DFT results

* K3RbCl4F4 (space group Amm2, #38): DFT-HSE06 (remark: doubtful: it includes the strain energy of another functional's geometry) energy relative to the composition-weighted average of RbClF and KClF in their I4/mmm forms 3.888 meV/atom